First-principles data

Q: What does r²SCAN+rVV10//rev-vdW-DF2 give for the elementary step Si$_2$Cl$_6$* → SiCl$_2$SiCl$_3$* + Cl* on CoSi(100) (Co/Si termination, Si precoverage 13.7 nm⁻²) (1.17 nm² of surface per periodic cell) (remark: the same calculation in rev-vdW-DF2 missed its lab check on clean surfaces' barriers; the slab's lower magnetic state isn't used; it binds differently on the clean surface)?
A: The energy of the transition state less that on the clean surface, both relative to the gas is 1.51 eV.

Q: What does r2SCAN meta-GGA give for a Ga atom (with a share of the trapped electrons; neighbours O at 1.85, 1.91 and 1.92 Å; nearest metal Ga at 2.37 Å; 1.66 Å from the defect) at an O vacancy holding one H (charge -1; as H on metal; the missing O was bonded to 3 Ga; nearest metals Ga at 1.7 Å, Ga at 1.7 Å, Ga at 1.7 Å, Ga at 3.5 Å and Ga at 3.7 Å) in amorphous phase of In-Ga-Zn-O with 1:4:1 cation stoichiometry (remark: such values missed their lab check; a learned potential made the glass; metals trap two of the electrons, and in HSE06 such forms are almost never as stable as charge +1; the sign means little, as η is near 1)?
A: The quadrupole coupling C_Q of ⁷¹Ga is -18.6 MHz and the field-gradient asymmetry η is 0.91.

Q: What does r²SCAN molecular dynamics give for the recoil ejection of Pt from the surface of bare Pt(111) slab (recoil at 25° to the outward surface normal, random open azimuth, outermost Pt with 9 Pt-Pt bonds to the surface, 0.80 nm² periodic cell, 0 K) (remark: this method missed its lab check on differences between elements' cohesive energies; r2SCAN probably overstates the slab's magnetism; a weaker kick sends it skimming sideways, and might free it in the end; from the kinematics of one elastic head-on hit from behind, so not a sputtering threshold)?
A: The minimum He ion energy to give the threshold recoil is 128 eV, the minimum Ne ion energy to give the threshold recoil is 29.7 eV, the minimum Ar ion energy to give the threshold recoil is 17.9 eV, the minimum Kr ion energy to give the threshold recoil is 12.0 eV, the minimum Xe ion energy to give the threshold recoil is 10.5 eV and the minimum electron energy to give the threshold recoil is 575 keV.

Q: What does HSE06 hybrid DFT give for a defect pair of La at the Al position and Zn at the Al position in alpha-alumina (charge 0, spin 1/2, about C1 symmetry, nucleus: O with 3 Al at 1.85 to 1.97 Å, with the most spin)?
A: The principal ¹⁷O hyperfine value (smallest in size) is 26.2 MHz, the principal ¹⁷O hyperfine value (middle in size) is 26.5 MHz, the principal ¹⁷O hyperfine value (largest in size) is -246 MHz and the core-polarization part of the isotropic ¹⁷O hyperfine coupling is 76.7 MHz.

Task: estimate the HSE06 hybrid DFT result for interstitial H in amorphous In-W oxide (In:W = 5:1) (mean over 4 sites with 2 In around the hydroxyl's O, Fermi level at the conduction band minimum, against ½H2) (remark: a learned potential made the glass; not checked against measurements; single trapped electrons weren't searched, and may be lower in hybrids).
Answer: formation energy (charge +1) -0.54 eV

Q: What does DD-PBE0 on HSE06 geometries give for a defect pair of Y at the La position and H in an interstitial position in hexagonal lanthanum oxide (charge 0, spin 1/2, about Cs symmetry, nucleus: Y with 7 O at 2.24 to 2.74 Å, part of the defect, 4.8 Å from the atom with the most spin) (remark: this charge is never the stable one)?
A: The net spin on the atom (in its Voronoi cell) is 0.002 electrons.

Q: What does HSE06 hybrid DFT give for Pt in an interstitial position in rutile germanium dioxide?
A: The distance from the Pt atom to its nearest neighbour, O (charge +4) is 1.91 Å, the distance from the Pt atom to its nearest neighbour, O (charge +2) is 1.90 Å, the distance from the Pt atom to its nearest neighbour, O (charge +1) is 1.94 Å and the distance from the Pt atom to its nearest neighbour, O (charge 0) is 1.90 Å.

Q: What does HSE06 ΔSCF on r²SCAN geometries give for a Zn atom (with a share of the trapped electrons; neighbours O at 1.93 and 1.96 Å; H at 2.05 Å; nearest metal Zn at 2.35 Å; 1.82 Å from the defect) at an O vacancy with one H 2.6 Å away (charge -1; as H on metal; the missing O was bonded to 1 Ga and 2 Zn; the metals nearest to the vacant site are Zn at 1.4 Å, Zn at 1.5 Å, Zn at 1.8 Å, Ga at 2.5 Å and Zn at 2.9 Å) in a-GaZnO (Ga:Zn = 1:5) (remark: not checked against measurements; a learned potential made the glass; it may ionize in a larger cell; metals trap two of the electrons, and in HSE06 such forms are almost never as stable as charge +1; without the cell's charged background, about 0.2 eV higher per unit of positive charge)?
A: The core-level Zn 2p binding-energy shift (relative to its element's mean in the defect-free film) is 0.25 eV.